Calculated properties

Compound & Symmetry & Theory & Remark & Highest optical phonon frequency at Γ [cm^-1] \\
\hline
orthorhombic Lu2Mn3NiSi4 & C222 & MACE-MPA-0 (machine-learned potential) & without LO-TO splitting & 363 \\